AuBe5-type ZrCu<sub>5</sub>
functional: PBEsol
bulk modulus: 160 GPa

rhombohedral Br6CsMo (R-3m, rhombohedral)
functional: r2SCAN+U+rVV10
bulk modulus: 16 GPa

CrTi<sub>2</sub>O<sub>5</sub> (P-1, No. 2)
functional: r2SCAN+U
bulk modulus: 204 GPa

Y<sub>5</sub>Se<sub>4</sub>S (I4/mmm, No. 139)
functional: r2SCAN+rVV10
bulk modulus: 89 GPa